Computed values

r2SCAN and r2SCAN+rVV10 run on BaHgS2 [Pmc21] finished: static εr = 14.5
HSE06 run on monoclinic SrAl2Si2O8 [C2/c], Sr 3d5/2 core electrons finished: BE relative to the VBM = 130.14 eV
r2SCAN run on Na4BiIn3S8 [R-3m], at 300 K finished: intragrain lattice thermal conductivity along a for a grain size of 100 nm = 1.6 W m⁻¹ K⁻¹, grain-interior phonon thermal conductivity parallel to b at 100 nm grain size = 1.6 W m⁻¹ K⁻¹, c-axis κph within one 100 nm crystallite = 0.79 W m⁻¹ K⁻¹
r2SCAN+U+rVV10 run on MoCl3 [P-31c] finished: one-dimensional rms displacement of Mo atoms at 0 K = 0.041 angstrom, one-dimensional rms displacement of Cl atoms at 0 K = 0.057 angstrom
r2SCAN run on NaBaScSi2O7 [P2_1/m] finished: strongest IR peak position = 967 cm-1, intensity of the strongest infrared line = 1228 km/mol, total infrared absorption intensity = 9683 km/mol, highest polar longitudinal optical phonon frequency = 1103 cm-1
r2SCAN run on GaAsO4 [C222_1], 300 K finished: frequency at 50% cumulative lattice thermal conductivity = 47 cm-1, frequency at 90% cumulative lattice thermal conductivity = 129 cm-1
r2SCAN run on BaCaRu2O8 [R-3] finished: rms displacement of O along c at 298 K = 0.145 angstrom, √⟨u_⊥c²⟩ of O at 298 K = 0.139 angstrom
r2SCAN+U and HSE06 run on BaFeSi4O10 [P4/ncc] finished: highest polar longitudinal optical phonon frequency = 1285 cm-1